formula, space group, functional, formation energy per atom [eV per atom], expt.
cubic ZrBaO₃, No. 221, revPBE, -3.12, formation enthalpy -1779.5 kJ/mol (298 K)
perite BiPbO₂Cl, -, r²SCAN+rVV10, -1.49, -
rhombohedral AlLaO₃, No. 167, optB86b-vdW, -3.55, formation enthalpy -3588 kJ/mol for La2Al2O6 (298 K)
Ba₆Al₄B₁₄O₃₃, No. 2, r²SCAN0, -3.02, -
Li2O, Fm-3m, BLYP, -2.04, formation enthalpy -596 kJ/mol (298 K)
kagome-staircase V₂Ni₃O₈, -, r²SCAN, -1.97, -
Cr₂S₃O₁₂, No. 148, revPBE, -1.33, formation enthalpy -695.7 kcal/mol (298 K)
IrSi₃, No. 186, AM05, 0.00, -